First-principles data

N12 predicts that the (100) surface of beta-PbO2 (P42/mnm) (5.0 Å film) has an ionisation energy of 7.73 eV.